DFT results

1. molybdenum diselenide (MoSe₂), two-dimensional crystal: PBE theoretical minimum direct energy gap 1.427 eV
2. galena (lead(II) sulfide) (Fm3̄m), uniaxially strained by +1.2% along [111]: GW (G₀W₀@PBE) theoretical minimum direct energy gap 0.825 eV [expt.: unstrained PbS (rocksalt, Fm-3m): smallest direct gap = 0.41 eV (300 K, direct)]
3. ilmenite magnesium metastannate, -1.5% (0001) biaxial strain, out-of-plane dimension fixed: revPBE theoretical minimum direct energy gap 3.301 eV
4. KLiTa₂O₆ (R3): HSE06@PBE theoretical minimum direct energy gap 4.678 eV
5. cubic BZO (Pm3̄m), +2.4% (110) biaxial strain, out-of-plane dimension fixed: rSCAN theoretical minimum direct energy gap 3.718 eV [expt.: unstrained BaZrO3 (cubic perovskite, Pm-3m): smallest direct gap = 5.3 eV (Gamma-Gamma)]
6. monoclinic potassium hexabromostannate, -1% equibiaxial strain in (001): HSE06@PBE theoretical minimum direct energy gap 2.850 eV
7. normal spinel magnesium orthostannate, pressurized to 5 GPa: HSE03 theoretical minimum direct energy gap 3.597 eV
8. Sn₂Cd₂P₂IBr, two-dimensional crystal: HSE06+D3(BJ) theoretical minimum direct energy gap 1.567 eV